Computed values

BaPdGe2 (Cmcm) / r2SCAN / 5d-projected local density of states at the Fermi level per eV per barium atom 0.52 / 4d-projected local density of states at the Fermi level per eV per palladium atom 0.36 / 4s-projected local density of states at the Fermi level per eV per germanium atom 0.061 / 4p-projected local density of states at the Fermi level per eV per germanium atom 0.58